DFT results

1. step in which adsorbed CH₃CH₂C(O)CHCHCCH and adsorbed O react to give adsorbed CH₃CHC(O)CHCHCCH and adsorbed OH on Mo(110): rev-vdW-DF2 (remark: not checked against measurements) reaction energy (each species adsorbed separately) 0.75 eV